Simulation summary

* GaTa4Se8 in F-43m, neutral Ga-on-Se antisite (3-fold site), 26-atom cell: r2SCAN meta-GGA density of states N(E) averaged over approximately EF ± 0.4 eV 0.299 states/eV per atom
* ordered GeTe0.5Se0.5 in Pm: MACE-MPA-0 (machine-learned potential) ΔE_mix vs. R3m GeTe and R3m GeSe 11.91 meV/atom
* CaIn2Si2 in P4mm: TPSS (remark: doubtful) density of states N(E) averaged over approximately EF ± 0.4 eV 0.181 states/eV per atom
* CoCu in C2/m, (100)-oriented surface, 8.2 Å thick film: DFT (PBE) magnetic moment per atom 0.83 μB per atom
* InAlS3 in R3c, neutral Al interstitial, 30-atom cell, from the pure elements: DFT (PBEsol) (remark: doubtful: it includes the strain energy of another functional's geometry) formation enthalpy 1.31 eV
* CaGa4O7 in C2/c, neutral Ga vacancy (site 1 of 2), pure-element reservoirs, 24-atom supercell: DFT-LDA (remark: doubtful: it includes the strain energy of another functional's geometry) formation enthalpy 10.51 eV
* ZrNb2 in Fd-3m: rSCAN density of states N(E) averaged over approximately EF ± 0.4 eV 1.578 states/eV per atom
* CdO in P42/mnm, neutral O self-interstitial, simulation box of 32 atoms: r2SCAN meta-GGA greatest distance moved by any host atom 0.853 Å
* Sc8YGaN10 in P2/m: TPSS (remark: doubtful: the gap is so narrow that the bands may be crossed or inverted) calculated energy band gap 0.14 eV
* HfGeO4 in Cmmm, neutral O self-interstitial, simulation box of 24 atoms: HSE06@PBE calculated max. energy gap near EF 3.852 eV, calculated gap between the highest occupied and lowest unoccupied levels 3.852 eV
* Sr2Ca2Bi2O in Imm2: DFT (PBEsol) calculated lowest direct band-gap energy E_dir 0.892 eV
* BaMgSi in P4/nmm, (100)-oriented surface, 9.2 Å thick film: PET-OMAD-S (machine-learned potential) specific surface energy 0.73 J m⁻²